First-principles data

Calculations on the Co-Ag-Ru-Al compound Co₄AgRuAl₄ (space group P2/m, no. 10) with r²SCAN (remark: doubtful) yield a highest Gamma-point phonon wavenumber of the calculated cell of 394.7 cm⁻¹.
Calculations on CuNaFrPo₂ (space group I4̄m2, no. 119) with HSE06 yield a theoretical energy gap of 0.0 eV.
With PET-OMAD-S (machine-learned potential), we obtain for sodium lithium niobium sulfide (NaLiNb₂S₄) (space group P3̄m1, no. 164) an elastic modulus C44 of 43.91 GPa, a Poisson's ratio (Hill) of 0.238, a longitudinal wave velocity of the polycrystalline aggregate of 5.782 km s⁻¹, a transverse sound velocity vt of the polycrystalline aggregate of 3.389 km s⁻¹ and a Debye temperature (elastic) of 439.9 K.
Calculations on Pd₄Ba₄TeSe₃ (space group Imm2, no. 44) with SevenNet-0 (machine-learned potential) yield a bulk modulus B of 56 GPa.
Calculations on CuSCO₃F₃ (space group R3̄, no. 148) with HSE06+D3(BJ) yield a ΔHf of -1.3 eV per atom.
With BLYP, we obtain for barium tantalum oxide (Ba₂TaO₄) (space group I4/mmm, no. 139) (under an applied pressure of 6 GPa) an average volume per atom of 16 Å³ per atom.
With HSE06, we obtain for the Zr-V-Cr compound ZrVCr₄ (space group F4̄3m, no. 216) a ΔHf of 0.8 eV per atom.
With r²SCAN, we obtain for the Nb-Ru-Ni-Sn compound Nb₂RuNiSn₂ (space group I4̄2d, no. 122) an average volume per atom of 19 Å³ per atom.
Calculations on Mg₄OTe₃ (space group R3m, no. 160) with DD-r²SCANH+SOC yield a theoretical Eg^dir of 1.997 eV.
With PET-OMAD-S (machine-learned potential), we obtain for MgCN₂ (magnesium carbodiimide) (space group C2/m, no. 12) an average volume per atom of 11 Å³ per atom.
Calculations on hafnium tantalum vanadium carbide (Hf₂Ta₃VC₆) (space group P3̄m1, no. 164) with HSE06 yield a theoretical energy gap of 0.0 eV.
With WC, we obtain for Na2AgAuTe2 (space group P-6m2) a ΔHf of -0.5 eV per atom.
With PET-OMAD-S (machine-learned potential), we obtain for the La-Sc-Ga compound LaSc₂Ga₃ (space group P4/mmm, no. 123) (-1.6% (001) biaxial strain) a strain energy of 1.435 meV/atom and a mean in-plane normal stress in the tension-positive convention of -0.637 GPa.
With r²SCAN, we obtain for AlSrB₂O₆ (space group R3̄, no. 148) a density ρ of 3.556 g/cm^3, a mean NN distance of 1.542 Å, a lattice parameter along the a axis of 4.883 Å, a c of 15.76 Å and a mean Al-site bond distance (CN = 6) of 1.882 Å.
Calculations on yttrium zirconium copper germanide (YZrCu₂Ge₂) (space group P6̄m2, no. 187) with HSE06 yield a bulk modulus B of 102 GPa.
With GGA-PBEsol, we obtain for Ga2AsSb (space group P3m1) an elastic modulus C44 of 27.75 GPa, a Poisson's ratio (Hill) of 0.259, a Vickers hardness predicted by an empirical model of 5.045 GPa, a longitudinal wave velocity of the polycrystalline aggregate of 4.342 km s⁻¹, a transverse sound velocity vt of the polycrystalline aggregate of 2.475 km s⁻¹ and a Debye temperature (elastic) of 277.9 K.
With HSE06, we obtain for the Sr-Ir-Ru compound Sr₈IrRu₃ (space group Pm3̄m, no. 221) a ΔHf of 0.4 eV per atom.
Calculations on sodium ruthenium chloride (Na₂RuCl₆) (space group R3̄, no. 148) (cell parameters taken from Na₂RuBr₆) with r²SCAN+rVV10 yield a net spin moment of 0.2 μB/atom.
Calculations on the Au-Cu-Ag compound AuCu₂Ag (space group Pmmm, no. 47) with r²SCAN yield an average band velocity magnitude at EF of 10.90 10⁵ m/s, a Drude ħω_p (rms average over x, y and z) of 8.227 eV and a bulk resistivity × MFP, directional mean of 8.560 10⁻¹⁶ Ω m².
Calculations on the Pt-Au compound PtAu₃ (space group C2/m, no. 12) (-1.2% (001) biaxial strain) with HISS+SOC yield a D(E) averaged from about 0.2 eV below to about 0.2 eV above EF of 0.315 states/eV per atom, an average band velocity magnitude at EF of 9.062 10⁵ m/s, a strain energy of 1.616 meV/atom and a mean in-plane normal stress in the tension-positive convention of -0.896 GPa.
With MN12-SX, we obtain for Mg2SSe (space group R-3m) (-2% biaxial strain in the (0001) plane) a theoretical Eg^dir of 4.193 eV.
With GGA-PBEsol, we obtain for AlAcLi₂Te₃S (space group Cm, no. 8) a harmonic mean of the directional hole effective masses of 0.504 m_0, a G_VRH of 18.81 GPa, a VRH-averaged elastic modulus E of 48.13 GPa, a highest Gamma-point phonon wavenumber of the calculated cell of 424.9 cm⁻¹, a Poisson's ratio (Hill) of 0.279 and a longitudinal wave velocity of the polycrystalline aggregate of 3.374 km s⁻¹.
With SCAN, we obtain for magnesium indium hafnium oxide (MgIn₂HfO₆) (space group R3, no. 146) a harmonic mean of the directional hole effective masses of 2.506 m_0.
Calculations on ZnCd5O6 (space group P31m) with SevenNet-0+D3(BJ) (machine-learned potential) yield a highest Gamma-point phonon wavenumber of the calculated cell of 485.8 cm⁻¹ and a mixing energy relative to ZnO and CdO in the P63mc structure of 3.224 meV/atom.
Calculations on TaNbWRu (space group P4mm) with GGA-PBEsol yield a ΔHf of -0.2 eV per atom.
With PET-OMat-S (machine-learned potential), we obtain for the Sr-Cu-Bi compound SrCuBi (space group P6̄m2, no. 187) an average volume per atom of 28 Å³ per atom.
Calculations on Sc2NbSi2 (space group P4/mbm) with PBEsol+DMFT yield a theoretical energy gap of 0.0 eV.
Calculations on PtS₆F₂ (space group C2/m, no. 12) with optB88-vdW yield an average volume per atom of 20 Å³ per atom.
With rVV10, we obtain for titanium oxide (TiO₃) (space group Cmcm, no. 63) a lowest zone-center optical phonon frequency (negative if imaginary) of 137.0 cm⁻¹.
Calculations on Sc₄As₃Se (space group Cmmm, no. 65) with vdW-DF-C09 yield a D(E) averaged from about 0.2 eV below to about 0.2 eV above EF of 0.252 states/eV per atom.
With GGA-PBEsol, we obtain for cesium silver bromide (Cs₃AgBr₄) (space group Pm3̄m, no. 221) (remark: doubtful: the cell and its end members may not have kept one structure) a mixing energy relative to AgBr and CsBr in the Fm3̄m structure of 180.3 meV/atom.
With HSE06, we obtain for magnesium metasilicate post-perovskite (uniaxially strained by +2% along [010]) a theoretical energy gap of 6.8 eV. Experiment gives unstrained MgSiO3 (enstatite, Pbca) a band gap of 8.8 eV (300 K, normal-incidence specular reflectance).